{"formula": "RuCuAl4", "sg": "No. 166", "case": "indium at the aluminum position (In_Al) (10-fold site), 1-in-16 replacement", "xc": "r2SCAN meta-GGA", "DOS within ~0.4 eV of EF [states/eV per atom]": 0.372}
{"formula": "AuInSn2", "sg": "No. 99", "xc": "DFT-LDA", "DOS within ~0.4 eV of EF [states/eV per atom]": 0.457}
{"formula": "SrCuP", "sg": "No. 194", "case": "tellurium at the phosphorus position (Te_P), 1-in-8 replacement", "xc": "r2SCAN+D3(BJ)-ATM", "remark": "doubtful", "DOS within ~0.4 eV of EF [states/eV per atom]": 0.203}
{"formula": "HfZrCN", "sg": "No. 160", "xc": "rSCAN", "DOS within ~0.4 eV of EF [states/eV per atom]": 0.223}
{"formula": "GaGe2SbTe5", "sg": "No. 156", "case": "neutral antisite gallium on the germanium sublattice (Ga_Ge) (site 1 of 2), 36-atom simulation cell", "xc": "vdW-DF-cx", "DOS within ~0.4 eV of EF [states/eV per atom]": 0.349}
{"formula": "V3As2Se3", "sg": "No. 189", "case": "silicon at the arsenic position (Si_As), 1-in-6 replacement", "xc": "DFT (PBEsol)", "remark": "not the ground state", "DOS within ~0.4 eV of EF [states/eV per atom]": 0.805, "spin polarization P close to the Fermi level [%]": 30.81, "total spin magnetic moment of the cell [μB]": 8.18, "maximum local spin moment [μB]": 0.907}
{"formula": "pyrite-type silicon diarsenide", "sg": "No. 205", "case": "tellurium at the arsenic position (Te_As), 1-in-16 replacement", "xc": "PBE+D3(BJ)", "DOS within ~0.4 eV of EF [states/eV per atom]": 0.225}
{"formula": "NbCo2", "sg": "Fd-3m", "case": "Ti substituting for Nb, 1 in 8", "xc": "DFT (PBEsol)", "DOS within ~0.4 eV of EF [states/eV per atom]": 1.490}
{"formula": "Ta2WMoN4", "sg": "No. 187", "xc": "DFT (PBE)", "DOS within ~0.4 eV of EF [states/eV per atom]": 0.318}
{"formula": "AgSn2", "sg": "No. 225", "case": "neutral tin vacancy defect (Vac_Sn), 24-atom simulation cell", "xc": "DFT (PBE)", "DOS within ~0.4 eV of EF [states/eV per atom]": 0.457}
{"formula": "AgLi5AlSn", "sg": "No. 160", "case": "lead at the silver position (Pb_Ag), 1-in-4 replacement", "xc": "DFT (PBE)", "DOS within ~0.4 eV of EF [states/eV per atom]": 0.311}
{"formula": "Zr3VO8", "sg": "No. 71", "xc": "DFT (PBE)", "remark": "doubtful", "DOS within ~0.4 eV of EF [states/eV per atom]": 0.286, "spin polarization P close to the Fermi level [%]": 99.52}
{"formula": "NbVN2", "sg": "No. 25", "case": "neutral native nitrogen interstitial (N_i), 32-atom simulation cell", "xc": "r2SCAN meta-GGA", "DOS within ~0.4 eV of EF [states/eV per atom]": 0.170}
{"formula": "Hf2TiNbO8", "sg": "No. 119", "xc": "DFT (PBE)", "remark": "doubtful", "DOS within ~0.4 eV of EF [states/eV per atom]": 0.323, "spin polarization P close to the Fermi level [%]": 92.49}
{"formula": "Ti5Al2C3 MAX phase", "case": "magnesium at the titanium position (Mg_Ti) (site 1 of 3), 1-in-20 replacement", "xc": "r2SCAN meta-GGA", "DOS within ~0.4 eV of EF [states/eV per atom]": 0.295}
{"formula": "NbWS2Se2", "sg": "No. 156", "case": "neutral selenium vacancy defect (Vac_Se) (next to 3 W), 24-atom simulation cell", "xc": "optB88-vdW", "DOS within ~0.4 eV of EF [states/eV per atom]": 0.456}
{"formula": "Sc3Ta3Al2N2", "sg": "No. 38", "xc": "DFT-LDA", "DOS within ~0.4 eV of EF [states/eV per atom]": 0.574}
{"formula": "ScInNb2S4Se4", "sg": "No. 8", "xc": "optB88-vdW", "DOS within ~0.4 eV of EF [states/eV per atom]": 0.260}
{"formula": "ordered Zr0.25Ti0.75N", "sg": "No. 221", "case": "neutral antisite zirconium on the titanium sublattice (Zr_Ti), 32-atom simulation cell", "xc": "DFT (PBEsol)", "DOS within ~0.4 eV of EF [states/eV per atom]": 0.392}
{"formula": "VWN2", "sg": "No. 25", "xc": "DFT (PBE)", "DOS within ~0.4 eV of EF [states/eV per atom]": 0.445}
{"formula": "LaNi2As2", "sg": "No. 67", "case": "zinc at the nickel position (Zn_Ni) (4-fold site), 1-in-12 replacement", "xc": "MS2", "DOS within ~0.4 eV of EF [states/eV per atom]": 0.418}
{"formula": "CaMnSi", "sg": "No. 129", "case": "aluminum at the silicon position (Al_Si), with 25% aluminum", "xc": "MS2", "DOS within ~0.4 eV of EF [states/eV per atom]": 0.596, "spin polarization P close to the Fermi level [%]": -25.59, "total spin magnetic moment of the cell [μB]": 9.507, "maximum local spin moment [μB]": 2.379}
{"formula": "PdIn", "sg": "No. 166", "xc": "DFT (PBEsol)", "remark": "doubtful", "DOS within ~0.4 eV of EF [states/eV per atom]": 0.378}
{"formula": "GeFe2O4", "sg": "No. 141", "case": "bismuth at the germanium position (Bi_Ge), 1-in-4 replacement", "xc": "DFT (PBEsol)", "DOS within ~0.4 eV of EF [states/eV per atom]": 0.432, "spin polarization P close to the Fermi level [%]": -85.91, "total spin magnetic moment of the cell [μB]": 33, "maximum local spin moment [μB]": 3.632}
{"formula": "PaIr3", "sg": "No. 123", "case": "at a (001) biaxial strain of +2.4%", "xc": "r2SCAN meta-GGA", "DOS within ~0.4 eV of EF [states/eV per atom]": 0.517}
{"formula": "Li2ZnSi3", "sg": "No. 8", "case": "indium at the silicon position (In_Si) (next to 3 Li and 4 Si), 1-in-12 replacement", "xc": "DFT (PBE)", "DOS within ~0.4 eV of EF [states/eV per atom]": 0.159}
{"formula": "Hf2CSi", "sg": "Pmc21", "xc": "r2SCAN+D3(BJ)", "DOS within ~0.4 eV of EF [states/eV per atom]": 0.244}
{"formula": "NiCuAl", "sg": "P3m1", "xc": "vdW-DF-C09", "DOS within ~0.4 eV of EF [states/eV per atom]": 0.598}
{"formula": "LiZn3", "sg": "P63/mmc", "case": "Ag substituting for Zn, 8.33% Ag", "xc": "r2SCAN meta-GGA", "remark": "doubtful: the k-mesh, or the interpolation on it, may be too coarse", "DOS within ~0.4 eV of EF [states/eV per atom]": 0.256}
{"formula": "TaWS2Se2", "sg": "No. 187", "case": "neutral tantalum vacancy defect (Vac_Ta), 24-atom simulation cell", "xc": "DFT-LDA", "remark": "doubtful", "DOS within ~0.4 eV of EF [states/eV per atom]": 0.233}
{"formula": "MoN (molybdenum mononitride)", "sg": "No. 194", "xc": "r2SCAN meta-GGA", "DOS within ~0.4 eV of EF [states/eV per atom]": 0.385}
{"formula": "BeTa3Ga", "sg": "C2/m", "case": "Al substituting for Ga, 1 in 6", "xc": "DFT (PBEsol)", "DOS within ~0.4 eV of EF [states/eV per atom]": 0.521}